DFT results

PdSi7O16 in P1, far pair by DFT (LDA) (remark: doubtful: it includes the strain energy of another functional's geometry) -> interaction energy of the pair (negative for attraction) -0.322 eV
Pt₂Ni₄Al₅Ga in #107, two solute atoms near each other by PET-MAD-S 1.6 (machine-learned potential) -> interaction energy of the pair (negative for attraction) 0.163 eV
Zr₁₀AlSn₅ in #12, two solute atoms near each other by HSEsol (remark: doubtful: it includes the strain energy of another functional's geometry) -> interaction energy of the pair (negative for attraction) -0.013 eV
Fe4MnSi7 in I4/mmm, middle pair by rVV10 (remark: doubtful: it includes the strain energy of another functional's geometry) -> interaction energy of the pair (negative for attraction) 0.486 eV
Sc₇TaPt₂Pd₄Zn₂ in #160, far configuration by PET-MAD-S 1.6 (machine-learned potential) (remark: doubtful: the cells may differ in a second way, such as a distortion that only some of them made, so their differences needn't come from the stated change) -> interaction energy of the pair (negative for attraction) -0.027 eV
Pt2Au19Cu14 in R-3, far pair by PET-OMat-S (machine-learned potential) -> interaction energy of the pair (negative for attraction) -0.015 eV
Sn₆Ge₁₄As in #8, two solute atoms near each other by vdW-DF-cx (remark: doubtful: it includes the strain energy of another functional's geometry) -> interaction energy of the pair (negative for attraction) 0.224 eV
Mg₁₉Sn₂In₃ in #1, two solute atoms near each other by MACE-MPA-0 (machine-learned potential) -> interaction energy of the pair (negative for attraction) 0.125 eV
Sr₄Pt₂Cu₆PbAs₇ in #5, two solute atoms near each other by r²SCAN+rVV10 (remark: doubtful: the cells may differ in a second way, such as a distortion that only some of them made, so their differences needn't come from the stated change) -> interaction energy of the pair (negative for attraction) -0.107 eV
Sc8Se7N in Fmmm, close pair by hybrid DFT (HSE06) (remark: doubtful: it includes the strain energy of another functional's geometry) -> interaction energy of the pair (negative for attraction) 0.015 eV
Mn6Cu5AuGa6 in P-62m, middle pair by HSEsol (remark: doubtful: it includes the strain energy of another functional's geometry) -> interaction energy of the pair (negative for attraction) 0.004 eV
Ta₄CdRh₁₁ in #40, far configuration by PET-OMat-S (machine-learned potential) -> interaction energy of the pair (negative for attraction) 0.061 eV
Zn13Fe2S6Se9 in P1, far pair by optB86b-vdW (remark: doubtful: it includes the strain energy of another functional's geometry) -> interaction energy of the pair (negative for attraction) -0.050 eV
Y₄Zn₂Ge₂AsN₇ in #8, two solute atoms near each other by DFT (r2SCAN) (remark: doubtful: the reference from which the result counts may be unsound) -> interaction energy of the pair (negative for attraction) 4.128 eV
In7SnAs5Sb in P1, close pair by DFT (r2SCAN) (remark: doubtful) -> interaction energy of the pair (negative for attraction) -0.186 eV
AlPd₁₁Sn₄ in #38, two solute atoms near each other by SG4 (remark: doubtful: it includes the strain energy of another functional's geometry) -> interaction energy of the pair (negative for attraction) 0.766 eV
Nb₉SeS₈ in #160, two solute atoms near each other by PET-OMAD-S (machine-learned potential) -> interaction energy of the pair (negative for attraction) -0.052 eV
Ga13Pb2Al10N25 in P1, middle pair by DFT-PBEsol -> interaction energy of the pair (negative for attraction) -0.245 eV
Hg2Zn6Se5STe2 in P1, far pair by Stillinger-Weber (force field) -> interaction energy of the pair (negative for attraction) -0.096 eV
ScCu₅Ga₆Si in #8, two solute atoms near each other by r²SCAN+D3(BJ)-ATM+SOC (remark: doubtful: it includes the strain energy of another functional's geometry) -> interaction energy of the pair (negative for attraction) 0.073 eV
Mg2Cd4Hg2AsTe7 in P1, middle pair by r²SCAN+D3(BJ)-ATM+SOC (remark: doubtful: it includes the strain energy of another functional's geometry) -> interaction energy of the pair (negative for attraction) 0.052 eV
NaTi₇Al₄N₄ in #6, two solute atoms near each other by DFT-PBEsol (remark: doubtful) -> interaction energy of the pair (negative for attraction) -0.263 eV
Sr2In4O7N in Pma2, middle pair by r²SCANh (remark: doubtful: it includes the strain energy of another functional's geometry) -> interaction energy of the pair (negative for attraction) 0.091 eV
Mo₁₀B₅C in #22, far configuration by DFT (r2SCAN) (remark: doubtful: the cell, or its vacuum, may be too small for this result) -> interaction energy of the pair (negative for attraction) -0.022 eV